Relaxed structures from a DFT study of the reaction O-H* + AlMe3 → O-AlMe2* + CH4 (first ligand exchange) on hydroxylated hexagonal La2O3(0001), with 10.0 OH per nm²

They can include metastable forms and reference structures, such as a clean host or a free molecule. Learned potentials proposed many of the starting structures, and made any amorphous part.

A slab (AlC3H21La36O60), relaxed in r2SCAN+rVV10 with the first 45 atoms held:
121
Lattice="11.7859 0 0 -5.893 10.2069 0 0 0 27.5" pbc="T T F"
O 1.963 1.134 6
O 5.891 1.134 6
O 9.82 1.134 6
O -0.001 4.536 6
O 3.927 4.536 6
O 7.856 4.536 6
O -1.966 7.938 6
O 1.963 7.938 6
O 5.891 7.938 6
La -0.001 2.267 6.603
La 3.928 2.267 6.603
La 7.856 2.267 6.603
La -1.965 5.67 6.603
La 1.963 5.67 6.603
La 5.892 5.67 6.603
La -3.93 9.072 6.603
La -0.001 9.072 6.603
La 3.928 9.072 6.603
O 3.926 0 8.106
O 7.855 0 8.106
O 11.784 0 8.106
O 1.962 3.402 8.106
O 5.891 3.402 8.106
O 9.82 3.402 8.106
O -0.002 6.805 8.106
O 3.926 6.805 8.106
O 7.855 6.805 8.106
La 1.96 1.131 9.585
La 5.888 1.131 9.585
La 9.817 1.131 9.585
La -0.005 4.533 9.585
La 3.924 4.533 9.585
La 7.853 4.533 9.585
La -1.969 7.936 9.585
La 1.96 7.936 9.585
La 5.888 7.936 9.585
O -0.004 2.265 10.241
O 3.924 2.265 10.241
O 7.853 2.265 10.241
O -1.968 5.668 10.241
O 1.96 5.668 10.241
O 5.889 5.668 10.241
O -3.933 9.07 10.241
O -0.004 9.07 10.241
O 3.924 9.07 10.241
O 5.899 1.041 12.017
O 1.893 1.183 12.037
O 9.878 1.172 12.031
O 5.895 7.934 11.959
O 4.001 4.574 12.082
O 7.802 4.57 12.1
O -1.949 7.9 12.139
O 1.899 7.877 12.132
O -0.011 4.559 12.264
La 3.924 2.22 12.684
La 7.87 2.219 12.673
La 2.052 5.623 12.743
La 5.893 5.785 12.73
La -4.003 9.121 12.749
La -0.014 9.066 12.669
La 3.963 9.092 12.729
La -0.001 2.234 12.814
La -2.053 5.636 12.764
O 5.926 2.77 14.213
O 5.742 9.919 14.187
O 9.281 3.192 14.322
O 2.594 3.255 14.337
O 4.018 7.162 14.292
O -4.046 7.324 14.334
O 8.151 0.101 14.42
O 3.651 0.259 14.406
H 5.908 3.652 14.667
O -0.052 8.663 15.033
O 1.646 5.869 15.117
O 5.947 5.193 15.211
O -1.759 5.806 15.165
O 0.101 2.382 15.354
La 5.873 0.784 15.746
La 9.866 1.305 15.71
La 3.724 4.722 15.805
La 5.868 7.805 15.762
La 2.086 8.019 15.82
La 2.173 1.433 15.893
La 8.092 4.549 15.902
La -2.146 8.003 15.892
La -0.007 4.637 16.171
O 7.632 2.193 16.704
O 4.422 2.546 16.725
O 4.077 9.369 16.819
O -4.45 9.479 16.775
O 3.886 6.625 17.237
O 7.866 6.634 17.226
O -0.095 7.007 17.347
O -1.768 10.014 17.322
O -1.844 3.596 17.384
O 1.918 3.641 17.38
H 7.753 2.038 17.649
H -4.013 9.372 17.627
H 4.319 2.351 17.662
H 0.403 8.872 17.676
O 1.088 9.576 17.651
H 4 9.171 17.758
H 7.843 6.678 18.186
H 3.775 6.802 18.177
H -1.446 10.039 18.229
H 9.742 3.295 18.276
H 2.146 3.669 18.312
H -0.106 6.903 18.305
H 9.538 1.248 18.909
Al 1.597 9.833 19.407
H 8.173 2.226 19.5
H 2.221 7.278 19.53
C 8.66 1.244 19.569
H 3.707 8.235 19.664
C 2.642 8.209 19.935
H 5.208 0.717 20.084
H -0.808 9.169 20.228
C -0.131 10.021 20.378
H 9.07 1.208 20.587
H 2.632 8.092 21.025
H 0.005 10.102 21.462

A slab (AlC3H21La36O60), relaxed in r2SCAN+rVV10 with the first 45 atoms held:
121
Lattice="11.7859 0 0 -5.893 10.2069 0 0 0 27.5" pbc="T T F"
O 1.963 1.134 6
O 5.891 1.134 6
O 9.82 1.134 6
O -0.001 4.536 6
O 3.927 4.536 6
O 7.856 4.536 6
O -1.966 7.938 6
O 1.963 7.938 6
O 5.891 7.938 6
La -0.001 2.267 6.603
La 3.928 2.267 6.603
La 7.856 2.267 6.603
La -1.965 5.67 6.603
La 1.963 5.67 6.603
La 5.892 5.67 6.603
La -3.93 9.072 6.603
La -0.001 9.072 6.603
La 3.928 9.072 6.603
O 3.926 0 8.106
O 7.855 0 8.106
O 11.784 0 8.106
O 1.962 3.402 8.106
O 5.891 3.402 8.106
O 9.82 3.402 8.106
O -0.002 6.805 8.106
O 3.926 6.805 8.106
O 7.855 6.805 8.106
La 1.96 1.131 9.585
La 5.888 1.131 9.585
La 9.817 1.131 9.585
La -0.005 4.533 9.585
La 3.924 4.533 9.585
La 7.853 4.533 9.585
La -1.969 7.936 9.585
La 1.96 7.936 9.585
La 5.888 7.936 9.585
O -0.004 2.265 10.241
O 3.924 2.265 10.241
O 7.853 2.265 10.241
O -1.968 5.668 10.241
O 1.96 5.668 10.241
O 5.889 5.668 10.241
O -3.933 9.07 10.241
O -0.004 9.07 10.241
O 3.924 9.07 10.241
O 5.894 1.044 12.023
O 1.889 1.172 12.042
O 9.883 1.165 12.04
O 5.893 7.931 11.957
O 3.993 4.571 12.082
O 7.801 4.574 12.093
O -1.942 7.903 12.133
O 1.907 7.891 12.12
O -0.005 4.561 12.266
La 3.914 2.222 12.676
La 7.874 2.225 12.673
La 2.057 5.64 12.745
La 5.888 5.781 12.731
La -0.009 9.067 12.665
La 3.966 9.084 12.747
La -0.004 2.243 12.807
La -2.053 5.639 12.757
La -4.001 9.104 12.753
O 5.908 2.808 14.188
O 5.789 9.851 14.209
O 2.558 3.245 14.332
O 9.292 3.216 14.311
O 4.03 7.151 14.278
O -4.035 7.282 14.334
O 8.123 0.182 14.429
O 3.659 0.256 14.418
H 5.909 3.682 14.663
O -0.03 8.688 15.034
O -1.725 5.835 15.142
O 1.671 5.867 15.113
O 5.936 5.196 15.226
O 0.068 2.331 15.338
La 5.894 0.822 15.692
La 9.807 1.337 15.748
La 5.864 7.814 15.744
La 3.72 4.706 15.802
La 2.13 1.413 15.86
La 8.102 4.61 15.873
La -2.102 8.003 15.914
La 2.027 7.991 15.93
La 0.002 4.615 16.132
O 7.581 2.291 16.694
O 4.361 2.475 16.709
O -4.349 9.441 16.798
O 4.084 9.364 16.812
O 3.888 6.599 17.245
O -1.845 3.597 17.345
O 7.909 6.636 17.258
O 0 6.885 17.286
O 1.9 3.606 17.364
O -1.501 9.856 17.426
H 7.698 2.115 17.636
H 4.308 2.366 17.663
H -4.071 9.233 17.695
H 0.231 9.435 17.748
O 1.178 9.695 17.669
H 4.025 9.182 17.757
H 7.894 6.621 18.219
H 3.814 6.774 18.189
H 0.012 7.044 18.234
H 9.753 3.334 18.251
H 2.081 3.655 18.306
H -1.566 10.093 18.356
H 9.721 1.312 18.889
Al 1.763 9.909 19.401
H 8.355 2.289 19.476
H 2.348 7.341 19.547
C 8.845 1.309 19.552
H 3.863 8.262 19.609
C 2.804 8.274 19.906
H 5.4 0.799 20.125
H -0.608 9.253 20.309
C 0.069 10.11 20.427
H 9.26 1.28 20.567
H 2.82 8.194 20.999
H 6.125 0.008 21.505

A slab (AlC3H21La36O60), relaxed in r2SCAN+rVV10 with the first 45 atoms held:
121
Lattice="11.7859 0 0 -5.893 10.2069 0 0 0 27.5" pbc="T T F"
O 1.963 1.134 6
O 5.891 1.134 6
O 9.82 1.134 6
O -0.001 4.536 6
O 3.927 4.536 6
O 7.856 4.536 6
O -1.966 7.938 6
O 1.963 7.938 6
O 5.891 7.938 6
La -0.001 2.267 6.603
La 3.928 2.267 6.603
La 7.856 2.267 6.603
La -1.965 5.67 6.603
La 1.963 5.67 6.603
La 5.892 5.67 6.603
La -3.93 9.072 6.603
La -0.001 9.072 6.603
La 3.928 9.072 6.603
O 3.926 0 8.106
O 7.855 0 8.106
O 11.784 0 8.106
O 1.962 3.402 8.106
O 5.891 3.402 8.106
O 9.82 3.402 8.106
O -0.002 6.805 8.106
O 3.926 6.805 8.106
O 7.855 6.805 8.106
La 1.96 1.131 9.585
La 5.888 1.131 9.585
La 9.817 1.131 9.585
La -0.005 4.533 9.585
La 3.924 4.533 9.585
La 7.853 4.533 9.585
La -1.969 7.936 9.585
La 1.96 7.936 9.585
La 5.888 7.936 9.585
O -0.004 2.265 10.241
O 3.924 2.265 10.241
O 7.853 2.265 10.241
O -1.968 5.668 10.241
O 1.96 5.668 10.241
O 5.889 5.668 10.241
O -3.933 9.07 10.241
O -0.004 9.07 10.241
O 3.924 9.07 10.241
O 5.886 1.046 12.023
O 1.892 1.167 12.036
O 9.884 1.169 12.044
O 5.887 7.925 11.957
O 3.979 4.574 12.087
O 7.793 4.577 12.086
O -1.924 7.893 12.125
O 1.926 7.903 12.131
O -0.004 4.557 12.259
La 3.905 2.223 12.672
La 7.865 2.226 12.678
La 2.046 5.642 12.747
La 5.886 5.775 12.728
La -3.984 9.093 12.75
La -0.004 9.069 12.663
La -0.003 2.235 12.811
La -2.054 5.638 12.754
La 3.989 9.099 12.752
O 5.872 2.826 14.172
O 5.929 9.866 14.173
O 2.519 3.22 14.328
O 9.239 3.249 14.327
O -4.034 7.204 14.319
O 4.031 7.209 14.3
O 3.654 0.223 14.421
O 8.102 0.259 14.433
H 5.887 3.685 14.669
O 0.002 8.698 15.028
O 1.697 5.838 15.124
O -1.686 5.861 15.134
O 5.885 5.208 15.247
O -0.022 2.35 15.351
La 5.884 0.826 15.68
La 5.889 7.808 15.731
La 2.029 1.376 15.79
La 9.703 1.418 15.829
La 3.695 4.66 15.835
La 8.082 4.689 15.836
La -2.051 8.014 15.933
La 2.064 7.989 15.915
La -0.004 4.635 16.166
O 4.262 2.376 16.703
O 7.491 2.397 16.688
O 4.145 9.352 16.66
O -4.24 9.412 16.827
O 3.861 6.597 17.273
O 7.922 6.655 17.286
O 0.044 6.885 17.285
O 1.868 3.568 17.371
O -1.902 3.65 17.37
O -1.263 9.735 17.498
H 4.056 9.345 17.621
O 1.36 9.746 17.644
H 7.444 2.314 17.65
H 4.249 2.354 17.665
H -4.113 9.104 17.729
H 0.4 9.514 17.777
H 7.936 6.588 18.245
H 3.824 6.712 18.226
H 0.057 7.146 18.212
H 9.667 3.487 18.292
H 2.023 3.551 18.319
H -1.634 10.139 18.285
H 10.161 1.306 18.674
Al 7.784 0.097 19.316
H 5.707 1.74 19.291
C 9.739 0.57 19.374
H 4.555 9.94 19.404
H 7.148 2.715 19.556
C 6.699 1.733 19.763
H 1.962 7.831 20.116
H 9.839 1.05 20.358
H 0.396 8.533 20.49
C 1.473 8.747 20.474
H 6.512 1.735 20.844
H 1.775 8.868 21.519

A slab (AlC3H21La36O60), relaxed in r2SCAN+rVV10 with the first 45 atoms held:
121
Lattice="11.7859 0 0 -5.893 10.2069 0 0 0 27.5" pbc="T T F"
O 1.963 1.134 6
O 5.892 1.134 6
O 9.82 1.134 6
O -0.001 4.536 6
O 3.927 4.536 6
O 7.856 4.536 6
O -1.966 7.938 6
O 1.963 7.938 6
O 5.892 7.938 6
La -0.001 2.267 6.603
La 3.928 2.267 6.603
La 7.856 2.267 6.603
La -1.965 5.67 6.603
La 1.963 5.67 6.603
La 5.892 5.67 6.603
La -3.93 9.072 6.603
La -0.001 9.072 6.603
La 3.928 9.072 6.603
O 3.926 0 8.106
O 7.855 0 8.106
O 11.784 0 8.106
O 1.962 3.402 8.106
O 5.891 3.402 8.106
O 9.82 3.402 8.106
O -0.002 6.805 8.106
O 3.926 6.805 8.106
O 7.855 6.805 8.106
La 1.96 1.131 9.585
La 5.888 1.131 9.585
La 9.817 1.131 9.585
La -0.005 4.533 9.585
La 3.924 4.533 9.585
La 7.853 4.533 9.585
La -1.969 7.936 9.585
La 1.96 7.936 9.585
La 5.888 7.936 9.585
O -0.004 2.265 10.241
O 3.924 2.265 10.241
O 7.853 2.265 10.241
O -1.968 5.668 10.241
O 1.96 5.668 10.241
O 5.889 5.668 10.241
O -3.933 9.07 10.241
O -0.004 9.07 10.241
O 3.924 9.07 10.241
O 5.899 1.041 12.017
O 1.893 1.181 12.037
O 9.879 1.172 12.034
O 5.894 7.934 11.958
O 4.001 4.573 12.082
O 7.803 4.571 12.099
O -1.947 7.9 12.139
O 1.9 7.878 12.132
O -0.011 4.558 12.265
La 3.923 2.22 12.684
La 7.869 2.219 12.674
La 2.053 5.624 12.742
La 5.894 5.785 12.73
La -4.004 9.12 12.748
La -0.014 9.067 12.669
La 3.964 9.092 12.731
La 0 2.235 12.813
La -2.053 5.636 12.765
O 5.924 2.769 14.212
O 5.75 9.914 14.186
O 9.278 3.194 14.324
O 2.589 3.253 14.335
O 4.017 7.163 14.29
O -4.046 7.317 14.331
O 8.149 0.108 14.42
O 3.65 0.257 14.409
H 5.907 3.651 14.667
O -0.05 8.665 15.034
O 1.647 5.868 15.116
O 5.945 5.191 15.211
O -1.758 5.808 15.166
O 0.096 2.38 15.354
La 5.873 0.785 15.745
La 9.859 1.31 15.713
La 3.723 4.72 15.805
La 5.867 7.805 15.759
La 2.082 8.015 15.824
La 2.168 1.43 15.891
La 8.09 4.554 15.902
La -2.144 8.005 15.894
La -0.007 4.635 16.167
O 7.628 2.2 16.707
O 4.415 2.542 16.722
O 4.079 9.366 16.813
O -4.445 9.474 16.774
O 3.885 6.621 17.239
O 7.866 6.635 17.228
O -0.089 7.008 17.345
O -1.763 10.009 17.327
O -1.845 3.599 17.384
O 1.915 3.641 17.379
H -4.015 9.362 17.629
H 7.752 2.046 17.652
H 4.316 2.349 17.66
H 0.407 8.884 17.685
O 1.097 9.582 17.654
H 4.003 9.17 17.753
H 7.842 6.676 18.188
H 3.776 6.797 18.179
H -1.443 10.038 18.236
H 9.749 3.297 18.276
H 2.14 3.666 18.312
H -0.098 6.901 18.303
H 9.576 1.238 18.901
Al 1.619 9.84 19.406
H 8.223 2.229 19.498
H 2.229 7.281 19.538
C 8.699 1.24 19.562
H 3.719 8.232 19.667
C 2.653 8.211 19.938
H 5.232 0.734 20.073
H -0.783 9.188 20.238
C -0.106 10.042 20.378
H 9.111 1.196 20.579
H 2.643 8.101 21.028
H 0.03 10.135 21.461

A slab (AlC2H17La36O60), relaxed in r2SCAN+rVV10 with the first 45 atoms held:
116
Lattice="11.7859 0 0 -5.893 10.2069 0 0 0 27.5" pbc="T T F"
O 1.963 1.134 6
O 5.891 1.134 6
O 9.82 1.134 6
O -0.001 4.536 6
O 3.927 4.536 6
O 7.856 4.536 6
O -1.966 7.938 6
O 1.963 7.938 6
O 5.891 7.938 6
La -0.001 2.267 6.603
La 3.928 2.267 6.603
La 7.856 2.267 6.603
La -1.965 5.67 6.603
La 1.963 5.67 6.603
La 5.892 5.67 6.603
La -3.93 9.072 6.603
La -0.001 9.072 6.603
La 3.928 9.072 6.603
O 3.926 0 8.106
O 7.855 0 8.106
O 11.784 0 8.106
O 1.962 3.402 8.106
O 5.891 3.402 8.106
O 9.82 3.402 8.106
O -0.002 6.805 8.106
O 3.926 6.805 8.106
O 7.855 6.805 8.106
La 1.96 1.131 9.585
La 5.888 1.131 9.585
La 9.817 1.131 9.585
La -0.005 4.533 9.585
La 3.924 4.533 9.585
La 7.853 4.533 9.585
La -1.969 7.936 9.585
La 1.96 7.936 9.585
La 5.888 7.936 9.585
O -0.004 2.265 10.241
O 3.924 2.265 10.241
O 7.853 2.265 10.241
O -1.968 5.668 10.241
O 1.96 5.668 10.241
O 5.889 5.668 10.241
O -3.933 9.07 10.241
O -0.004 9.07 10.241
O 3.924 9.07 10.241
O 5.897 1.04 12.008
O 9.885 1.169 12.037
O 5.893 7.954 11.962
O 1.884 1.17 12.052
O 4.006 4.557 12.095
O 7.793 4.581 12.102
O -1.951 7.901 12.137
O 1.904 7.88 12.133
O -0.002 4.558 12.227
La 3.926 2.202 12.681
La 7.869 2.229 12.679
La 2.06 5.617 12.732
La -0.013 9.07 12.67
La 3.957 9.084 12.725
La -0.011 2.258 12.798
La -2.045 5.628 12.753
La 5.888 5.803 12.751
La -3.99 9.101 12.764
O 5.903 2.73 14.239
O 2.564 3.202 14.321
O 9.307 3.226 14.285
O 4.045 7.164 14.267
O 5.737 9.929 14.273
O 3.62 0.189 14.44
O 8.134 0.152 14.374
O -4.088 7.316 14.362
H 5.917 3.628 14.671
O -0.015 8.711 15.029
O 1.685 5.804 15.088
O -1.714 5.878 15.124
O 5.927 5.15 15.199
O 0.04 2.387 15.378
La 9.856 1.223 15.66
La 5.951 0.784 15.785
La 2.072 1.41 15.816
La 3.731 4.65 15.802
La 5.821 7.848 15.805
La 2.061 7.946 15.832
La 8.118 4.627 15.856
La -2.094 8.037 15.924
La -0.019 4.657 16.196
O 7.697 2.281 16.69
O 4.321 2.372 16.746
O 4.005 9.323 16.864
O -4.242 9.466 16.877
O 3.938 6.529 17.206
O 7.841 6.687 17.239
O 0.126 6.899 17.263
O 1.9 3.576 17.366
O -1.948 4.015 17.51
H 7.853 2.137 17.63
O -1.194 9.717 17.553
H 4.216 2.377 17.703
O 1.517 9.721 17.68
H -4.193 9.075 17.755
H 3.864 6.889 18.095
H 0.656 9.541 18.097
H 7.927 6.527 18.184
H 0.065 7.191 18.177
H -1.802 10.141 18.164
H 2.073 3.665 18.307
H -2.048 3.621 18.379
Al 3.192 9.63 18.41
H 10.421 1.745 18.556
C 9.722 1.161 19.168
H 8.933 1.848 19.503
H 2.56 7.336 19.583
C 3.183 8.212 19.802
H 10.286 0.909 20.075
H 4.179 7.84 20.075
H 2.774 8.641 20.724

A slab (AlC2H17La36O60), relaxed in r2SCAN+rVV10 with the first 45 atoms held:
116
Lattice="11.7859 0 0 -5.893 10.2069 0 0 0 27.5" pbc="T T F"
O 1.963 1.134 6
O 5.891 1.134 6
O 9.82 1.134 6
O -0.001 4.536 6
O 3.927 4.536 6
O 7.856 4.536 6
O -1.966 7.938 6
O 1.963 7.938 6
O 5.891 7.938 6
La -0.001 2.267 6.603
La 3.928 2.267 6.603
La 7.856 2.267 6.603
La -1.965 5.67 6.603
La 1.963 5.67 6.603
La 5.892 5.67 6.603
La -3.93 9.072 6.603
La -0.001 9.072 6.603
La 3.928 9.072 6.603
O 3.926 0 8.106
O 7.855 0 8.106
O 11.784 0 8.106
O 1.962 3.402 8.106
O 5.891 3.402 8.106
O 9.82 3.402 8.106
O -0.002 6.805 8.106
O 3.926 6.805 8.106
O 7.855 6.805 8.106
La 1.96 1.131 9.585
La 5.888 1.131 9.585
La 9.817 1.131 9.585
La -0.005 4.533 9.585
La 3.924 4.533 9.585
La 7.853 4.533 9.585
La -1.969 7.936 9.585
La 1.96 7.936 9.585
La 5.888 7.936 9.585
O -0.004 2.265 10.241
O 3.924 2.265 10.241
O 7.853 2.265 10.241
O -1.968 5.668 10.241
O 1.96 5.668 10.241
O 5.889 5.668 10.241
O -3.933 9.07 10.241
O -0.004 9.07 10.241
O 3.924 9.07 10.241
O 5.892 1.038 12.008
O 9.884 1.174 12.039
O 5.89 7.952 11.96
O 1.89 1.163 12.05
O 3.999 4.56 12.095
O 7.786 4.578 12.099
O -1.944 7.893 12.131
O 1.917 7.892 12.138
O -0.002 4.561 12.243
La 3.922 2.207 12.676
La 7.862 2.225 12.683
La 2.06 5.626 12.733
La -0.014 9.067 12.665
La 3.972 9.101 12.738
La -0.006 2.251 12.795
La -2.054 5.628 12.751
La 5.887 5.804 12.752
La -3.989 9.09 12.766
O 5.881 2.733 14.23
O 2.549 3.192 14.323
O 9.26 3.236 14.306
O 4.054 7.215 14.277
O 5.84 9.903 14.266
O 3.638 0.175 14.441
O 8.137 0.192 14.41
O -4.081 7.267 14.356
H 5.904 3.629 14.665
O 0.004 8.686 15.018
O 1.723 5.802 15.095
O -1.708 5.866 15.123
O 5.903 5.148 15.2
O 0.009 2.376 15.328
La 5.923 0.773 15.761
La 9.793 1.319 15.753
La 2.029 1.367 15.775
La 3.726 4.613 15.828
La 8.094 4.652 15.846
La 5.828 7.868 15.798
La 2.085 7.954 15.833
La -2.064 8.018 15.933
La -0.002 4.642 16.153
O 4.263 2.315 16.744
O 7.57 2.329 16.711
O -4.193 9.442 16.898
O 4.027 9.355 16.876
O 3.951 6.536 17.189
O 7.888 6.662 17.275
O 0.092 6.872 17.256
O 1.872 3.549 17.362
O -1.899 3.735 17.363
O -1.153 9.681 17.567
H 7.721 2.173 17.65
H 4.157 2.323 17.7
O 1.534 9.718 17.674
H -4.146 9.037 17.769
H 3.874 6.876 18.086
H 0.663 9.562 18.086
H -1.793 10.119 18.132
H 7.922 6.551 18.23
H 0.044 7.215 18.152
H 9.759 3.452 18.271
H 2.001 3.592 18.313
Al 3.198 9.614 18.424
H 10.521 1.639 18.76
C 9.69 1.124 19.259
H 8.906 1.869 19.447
H 2.539 7.292 19.532
C 3.165 8.158 19.779
H 4.152 7.773 20.062
H 10.076 0.861 20.252
H 2.741 8.572 20.703

A slab (AlC2H17La36O60), relaxed in r2SCAN+rVV10 with the first 45 atoms held:
116
Lattice="11.7859 0 0 -5.893 10.2069 0 0 0 27.5" pbc="T T F"
O 1.963 1.134 6
O 5.891 1.134 6
O 9.82 1.134 6
O -0.001 4.536 6
O 3.927 4.536 6
O 7.856 4.536 6
O -1.966 7.938 6
O 1.963 7.938 6
O 5.891 7.938 6
La -0.001 2.267 6.603
La 3.928 2.267 6.603
La 7.856 2.267 6.603
La -1.965 5.67 6.603
La 1.963 5.67 6.603
La 5.892 5.67 6.603
La -3.93 9.072 6.603
La -0.001 9.072 6.603
La 3.928 9.072 6.603
O 3.926 0 8.106
O 7.855 0 8.106
O 11.784 0 8.106
O 1.962 3.402 8.106
O 5.891 3.402 8.106
O 9.82 3.402 8.106
O -0.002 6.805 8.106
O 3.926 6.805 8.106
O 7.855 6.805 8.106
La 1.96 1.131 9.585
La 5.888 1.131 9.585
La 9.817 1.131 9.585
La -0.005 4.533 9.585
La 3.924 4.533 9.585
La 7.853 4.533 9.585
La -1.969 7.936 9.585
La 1.96 7.936 9.585
La 5.888 7.936 9.585
O -0.004 2.265 10.241
O 3.924 2.265 10.241
O 7.853 2.265 10.241
O -1.968 5.668 10.241
O 1.96 5.668 10.241
O 5.889 5.668 10.241
O -3.933 9.07 10.241
O -0.004 9.07 10.241
O 3.924 9.07 10.241
O 1.878 1.149 12.03
O 5.875 1.061 12.005
O 9.893 1.182 12.034
O 5.897 7.934 11.956
O 3.969 4.573 12.126
O 7.79 4.556 12.092
O -1.888 7.875 12.112
O 1.932 7.92 12.14
O -0.02 4.551 12.227
La 3.883 2.213 12.663
La 7.856 2.197 12.704
La -2.061 5.638 12.745
La 2.015 5.649 12.734
La 5.892 5.78 12.709
La -3.94 9.055 12.714
La -0.001 9.102 12.693
La -0.003 2.256 12.803
La 3.991 9.115 12.752
O 5.783 2.772 14.235
O 2.331 3.205 14.23
O -5.694 9.877 14.208
O 3.655 0.137 14.345
O -3.966 7.108 14.294
O 4.06 7.247 14.282
O 8.203 0.216 14.388
O 9.204 3.214 14.36
H 5.909 3.654 14.669
O -1.571 5.821 15.129
O 1.72 5.847 15.124
O 0.025 8.759 15.057
O 5.885 5.197 15.188
O -0.106 2.332 15.53
La 1.868 1.15 15.584
La 3.706 4.589 15.684
La 5.92 7.761 15.722
La 8.1 4.736 15.795
La 5.727 0.859 15.886
La 9.548 1.422 15.947
La 2.104 8.047 15.889
La -1.977 7.973 15.951
La 0.044 4.61 16.183
O 3.79 2.315 16.729
O 7.296 2.586 16.732
O 4.392 9.427 16.738
O -4.094 9.261 16.761
O 3.94 6.603 17.156
O 7.957 6.579 17.329
O 0.148 6.876 17.322
O 1.684 10.02 17.344
O -1.933 3.671 17.395
H 4.039 9.284 17.623
O -1.23 9.68 17.587
H 7.39 2.433 17.679
H -4.098 9.103 17.709
O 2.157 4.16 17.794
H 4.08 6.534 18.105
H 1.086 9.872 18.087
H -1.921 10.122 18.089
H 0.001 7.331 18.157
Al 3.198 2.732 18.345
H -2.157 3.754 18.326
H 2.157 4.973 18.31
H 7.956 6.582 18.289
H 1.039 1.154 18.458
H 5.248 4.152 19.017
C 1.91 1.4 19.081
H 2.342 0.446 19.405
C 4.627 3.406 19.531
H 5.307 2.602 19.835
H 1.488 1.852 19.988
H 4.271 3.872 20.456

A slab (AlC2H17La36O60), relaxed in r2SCAN+rVV10 with the first 45 atoms held:
116
Lattice="11.7859 0 0 -5.893 10.2069 0 0 0 27.5" pbc="T T F"
O 1.963 1.134 6
O 5.892 1.134 6
O 9.82 1.134 6
O -0.001 4.536 6
O 3.927 4.536 6
O 7.856 4.536 6
O -1.966 7.938 6
O 1.963 7.938 6
O 5.892 7.938 6
La -0.001 2.267 6.603
La 3.928 2.267 6.603
La 7.856 2.267 6.603
La -1.965 5.67 6.603
La 1.963 5.67 6.603
La 5.892 5.67 6.603
La -3.93 9.072 6.603
La -0.001 9.072 6.603
La 3.928 9.072 6.603
O 3.926 0 8.106
O 7.855 0 8.106
O 11.784 0 8.106
O 1.962 3.402 8.106
O 5.891 3.402 8.106
O 9.82 3.402 8.106
O -0.002 6.805 8.106
O 3.926 6.805 8.106
O 7.855 6.805 8.106
La 1.96 1.131 9.585
La 5.888 1.131 9.585
La 9.817 1.131 9.585
La -0.005 4.533 9.585
La 3.924 4.533 9.585
La 7.853 4.533 9.585
La -1.969 7.936 9.585
La 1.96 7.936 9.585
La 5.888 7.936 9.585
O -0.004 2.265 10.241
O 3.924 2.265 10.241
O 7.853 2.265 10.241
O -1.968 5.668 10.241
O 1.96 5.668 10.241
O 5.889 5.668 10.241
O -3.933 9.07 10.241
O -0.004 9.07 10.241
O 3.924 9.07 10.241
O 5.892 1.038 12.009
O 9.883 1.173 12.038
O 5.891 7.952 11.959
O 1.888 1.163 12.052
O 4.001 4.558 12.094
O 7.788 4.579 12.099
O -1.945 7.894 12.132
O 1.916 7.891 12.139
O -0.002 4.563 12.245
La 3.922 2.206 12.677
La 7.862 2.224 12.683
La 2.063 5.626 12.733
La -0.013 9.066 12.665
La 3.971 9.1 12.738
La -0.008 2.252 12.793
La -2.054 5.63 12.752
La 5.887 5.804 12.751
La -3.989 9.09 12.766
O 5.884 2.729 14.23
O 2.556 3.193 14.328
O 9.262 3.234 14.305
O 4.052 7.208 14.273
O 5.83 9.896 14.269
O 3.638 0.176 14.444
O 8.137 0.19 14.409
O -4.08 7.272 14.357
H 5.904 3.626 14.663
O 0.002 8.684 15.021
O 1.721 5.801 15.094
O -1.711 5.866 15.126
O 5.905 5.148 15.199
O 0.014 2.373 15.323
La 9.798 1.315 15.748
La 5.925 0.771 15.762
La 2.035 1.37 15.78
La 3.729 4.616 15.831
La 8.094 4.646 15.848
La 5.828 7.87 15.795
La 2.083 7.952 15.834
La -2.067 8.017 15.938
La -0.002 4.639 16.147
O 4.269 2.318 16.746
O 7.574 2.324 16.712
O -4.201 9.443 16.9
O 4.025 9.355 16.877
O 3.949 6.538 17.19
O 7.886 6.657 17.274
O 0.099 6.866 17.258
O 1.871 3.549 17.363
O -1.893 3.725 17.36
O -1.156 9.682 17.568
H 7.726 2.164 17.65
H 4.172 2.323 17.703
O 1.533 9.716 17.678
H -4.169 9.05 17.778
H 3.875 6.881 18.086
H 0.663 9.56 18.09
H -1.795 10.118 18.136
H 7.915 6.556 18.229
H 0.063 7.196 18.159
H 9.762 3.441 18.267
H 1.984 3.59 18.316
Al 3.199 9.615 18.425
H 10.527 1.635 18.772
C 9.691 1.125 19.265
H 8.908 1.872 19.447
H 2.542 7.295 19.536
C 3.174 8.158 19.78
H 4.162 7.765 20.053
H 10.066 0.858 20.261
H 2.761 8.571 20.709
